Computed values

Ra7BaPd2Te2 in P-3m1 by r²SCAN with the coupling to phonons -> Sommerfeld coefficient γ in r2SCAN 13.31 mJ/(mol K²)